Calculated properties

A Si atom (bonded to 3 O at 1.60 to 1.65 Å and 1 Si at 2.31 Å; 1.3 Å from the defect's centre; 2.1 Å into the amorphous SiO2 from the interface) at an O vacancy (charge 0; 2.5 Å into the amorphous SiO2 from the interface) in a stack of SiO2 on Si(110) was studied in HSE (remark: one small model of the interface), where its IAO-derived net atomic charge q(Si) in the ground state equals 1.37 e.

Within HSE, a Si atom (bonded to 4 O at 1.60 to 1.63 Å; 4.9 Å into the amorphous SiO2 from the interface at the Si face (0001) of 4H-SiC) in a stack of nitrided SiO2 film on the polar 4H-SiC surfaces (remark: one small model of the interface) is found to have an IAO-derived net atomic charge q(Si) in the ground state of 1.83 e.

Within HSE, a Si atom (bonded to 4 Si at 2.31 to 2.47 Å; 0.0 Å from the defect's centre; 0.5 Å into the Si from the Si/SiO2 interface at the channel's upper face) at a Si dangling bond (backed by three Si) (charge -1; 0.5 Å into the Si from the Si/SiO2 interface at the channel's upper face) in a stack of HfO2 on Si(001) with a nitrided SiO2 interfacial layer (remark: one small model of the interface) is found to have an IAO-derived net atomic charge q(Si) in the ground state of -0.17 e.